Calculated properties

DFT-r2SCAN run on tetragonal Sr₂Ir₃PdAs₄ (space group P4̄m2) finished: calculated band gap with spin-orbit coupling = 0.00 eV
r²SCAN+rVV10 run on orthorhombic La₂YTe₃ (space group Immm) finished: calculated band gap with spin-orbit coupling = 0.00 eV
DFT-HSE06 run on monoclinic Pd₄Au₅Bi (space group C2/m) finished: calculated band gap with spin-orbit coupling = 0.00 eV
DFT-r2SCAN run on hexagonal Ta₂Zn₃Ge (space group P6₃/mmc) finished: calculated band gap with spin-orbit coupling = 0.00 eV
r²SCAN+rVV10 run on Ag5Sn2Te7 (space group C2) finished: calculated band gap with spin-orbit coupling = 0.00 eV
DFT-r2SCAN run on rhombohedral NbV₂W₂ (space group R3̄m) finished: calculated band gap with spin-orbit coupling = 0.00 eV
DFT-r2SCAN run on tetragonal Hf₅Au₃ (space group P4/mmm) finished: calculated band gap with spin-orbit coupling = 0.00 eV
DFT-HSE06 run on monoclinic La₆SbAs₂P₃ (space group C2/m) finished: calculated band gap with spin-orbit coupling = 0.00 eV
DFT-HSE06 run on tetragonal Pt₅TlP (space group P4/mmm) finished: calculated band gap with spin-orbit coupling = 0.00 eV
DFT-HSE06 run on ScAuSi (space group P-6m2) finished: calculated band gap with spin-orbit coupling = 0.00 eV
DFT-r2SCAN run on tetragonal Hf₄PdGa (space group P4/mcc) finished: calculated band gap with spin-orbit coupling = 0.00 eV
DFT-HSE06 run on tetragonal La₂PbSe (space group I4₁/amd) finished: calculated band gap with spin-orbit coupling = 0.00 eV
DFT-r2SCAN run on FeNi3Ir2 (space group P-1) finished: calculated band gap with spin-orbit coupling = 0.00 eV
DFT-HSE06 run on monoclinic Sc₆SbAs₃P₂ (space group C2/m) finished: calculated band gap with spin-orbit coupling = 0.00 eV
DFT-r2SCAN run on orthorhombic Ti₆IrSn (space group Amm2) finished: calculated band gap with spin-orbit coupling = 0.00 eV
r²SCAN+rVV10 run on orthorhombic H₂I₃ (space group Fdd2) finished: calculated band gap with spin-orbit coupling = 0.00 eV
DFT-r2SCAN run on hexagonal Sc₃Zr₃MnTe₂ (space group P6̄2m) finished: calculated band gap with spin-orbit coupling = 0.00 eV
DFT-HSE06 run on Ti2SnS4 (space group C2/m) finished: calculated band gap with spin-orbit coupling = 0.00 eV
DFT-r2SCAN run on tetragonal LiPaIr (space group P4/nmm) finished: calculated band gap with spin-orbit coupling = 0.00 eV
DFT-HSE06 run on hexagonal SrMgSn (space group P6₃/mmc) finished: calculated band gap with spin-orbit coupling = 0.00 eV
DFT-HSE06 run on BiGaSe (space group P3m1) finished: calculated band gap with spin-orbit coupling = 0.00 eV
DFT-r2SCAN run on monoclinic ordered Ta₀.₅Nb₂.₅C₂ (space group C2/m) finished: calculated band gap with spin-orbit coupling = 0.00 eV
DFT-r2SCAN run on orthorhombic LaAuZn₄ (space group Cmcm) finished: calculated band gap with spin-orbit coupling = 0.00 eV
DFT-r2SCAN run on tetragonal CoAu₂Zn₅ (space group I4/mmm) finished: calculated band gap with spin-orbit coupling = 0.00 eV